Cd5MgS5Se (P31m); rSCAN; direction-averaged hole mass m_h (harmonic mean) 0.465 m_0
Ag5AuSn2 intermetallic (Amm2); DFT (LDA) (remark: doubtful: it includes the strain energy of another functional's geometry); heat of formation -0.05 eV atom⁻¹
Sr2OI2 (Cmmm); LAK (remark: doubtful); direction-averaged hole mass m_h (harmonic mean) 0.583 m_0
Si7Ge (P-43m); GLLB-SC; calculated lowest direct bandgap 0.730 eV
Zr3TiO8 (zirconium titanium oxide) (I-42m); DFT-r2SCAN; mean clamped-ion dielectric constant 5.278; isotropically averaged refractive index n(λ → ∞) 2.297; refractive index difference n_e − n_o -0.132
FeAsS (P21/c), -2.25% biaxial strain in the (001) plane; DFT-HSE06 (remark: doubtful: the k-points may have missed a band edge, or a crossing of bands); calculated E_g 1.55 eV; vs experimental value: unstrained FeAsS (P21/c): band gap 0.78 eV
rock-salt SnTe (Fm-3m), on the lattice of PbTe; DFT-PBE (remark: doubtful: the gap is so narrow that the bands may be crossed or inverted); calculated E_g 0.09 eV; vs experimental value: unstrained SnTe (NaCl type, Fm-3m): band gap 0.18 eV (at L)
CoMgCr4O8 (cobalt magnesium chromium oxide) (F-43m); DFT-r2SCAN (remark: not the ground state); max. atomic spin moment m_s 2.908 μB